Within DD-r2SCAN, a H interstitial next to a H interstitial in cubic diamond (C) (lowest formation energy configuration for each q) is found to have a relaxation volume (charge 0) of 7.6 Å³, a slope of the formation energy with tensile biaxial strain in the (001) plane (charge 0) of -397 meV/%, a slope of the formation energy with tensile strain under uniaxial stress along [110] (charge 0, minimum over orientations) of -287 meV/% and a slope of the formation energy with tensile strain under uniaxial stress along [110] (charge 0, maximum over orientations) of -106 meV/%.
A S interstitial in cubic NTi [Fm3̄m] (ground-state site, kick-out geometry with S on the N site, S neighbors: 6 Ti and 6 N, matrix N shifted off-lattice) was studied in r2SCAN meta-GGA (remark: rough, from a coarse k-mesh), where its relaxation volume equals 22.6 Å³.
A Ca interstitial in Si-I (lowest formation energy configuration for each q) was studied in DD-r2SCAN, where its relaxation volume (charge +2, Fermi level at the valence band top) equals 24.3 Å³, its relaxation volume (charge +2, Fermi level at the conduction band bottom) equals 18.9 Å³, its slope of the formation energy with tensile biaxial strain in the (001) plane (charge +2, Fermi level at the valence band top) equals -190 meV/% and its slope of the formation energy with tensile strain under uniaxial stress along [110] (charge +2, Fermi level at the valence band top) equals -89 meV/%.
Substitutional Ag on the Mo site in alpha-MoSi₂ [I4/mmm] was studied in RPBE (remark: not checked against measurements), where its relaxation volume equals 6.7 Å³, its slope of the formation energy with tensile biaxial strain in the (001) plane equals -168 meV/% and its slope of the formation energy with tensile strain under uniaxial stress along [100] equals -64 meV/%.
A F interstitial in alpha-Co (in the lowest-lying minimum on its diffusion path) was studied in RPBE (remark: a rival form or path lies close; this method missed its lab check), where its relaxation volume equals 16.9 Å³.
Within r2SCAN meta-GGA, substitutional Cu on the Si site in cubic NiSi₂ [Fm3̄m] (remark: the real crystal may never be dilute in its defects) is found to have a relaxation volume (192-site supercell) of -5.3 Å³, a distance from the defect atom to the nearest Ni atom of 2.46 Å and a Bader charge of the Cu defect atom of 0.08 e.
Within DD-r2SCAN, a Ni interstitial in alpha-Ge (lowest formation energy configuration for each q) is found to have a relaxation volume (charge 0) of 7.2 Å³, a slope of the formation energy with tensile biaxial strain in the (001) plane (charge 0) of -43 meV/%, a slope of the formation energy with tensile strain under uniaxial stress along [110] (charge 0, minimum over orientations) of -31 meV/% and a slope of the formation energy with tensile strain under uniaxial stress along [110] (charge 0, maximum over orientations) of -11 meV/%.
O on F's site next to interstitial H in CaF2 [Fm-3m] (in its lowest form at each charge) was studied in HSE06 hybrid DFT (remark: not checked against measurements), where its relaxation volume (charge +1, Fermi level at the valence band top) equals 7.8 Å³ and its relaxation volume (charge +1, Fermi level at the conduction band bottom) equals 20.0 Å³.
Ge on Ti's site next to a vacancy of Ti in C54 TiSi2 [Fddd] (in the lowest form on its migration path) was studied in DFT (PBEsol) (remark: a rival form or path lies close; not checked against measurements), where its relaxation volume equals 0.0 Å³.
Within r2SCAN meta-GGA, off-center Ta on Co's site in CoSi2 [Fm-3m] is found to have a relaxation volume (192-site supercell) of 12.8 Å³, a distance from the defect atom to the nearest Si atom of 2.43 Å, a displacement of the Ta defect atom from the center of its site of 0.84 Å and a Bader charge of the Ta defect atom of 0.71 e.
Within HSE06 hybrid DFT, a H interstitial next to substitutional F on the O site in orthorhombic HfO₂ [Pca2₁] (lowest formation energy configuration for each q) (remark: the pair may not be bound; not checked against measurements) is found to have a relaxation volume (charge +2, Fermi level at the valence band top) of 3.2 Å³, a relaxation volume (charge +2, Fermi level at the conduction band bottom) of 6.0 Å³, a slope of the formation energy with tensile biaxial strain in the (001) plane (charge +2, Fermi level at the valence band top) of -54 meV/% and a slope of the formation energy with tensile strain under uniaxial stress along [100] (charge +2, Fermi level at the valence band top) of -60 meV/%.
Substitutional Rh on the Al site in B2 AlNi was studied in RPBE (remark: not checked against measurements), where its relaxation volume equals 1.6 Å³, its slope of the formation energy with tensile biaxial strain in the (001) plane equals -10 meV/% and its slope of the formation energy with tensile strain under uniaxial stress along [100] equals -3 meV/%.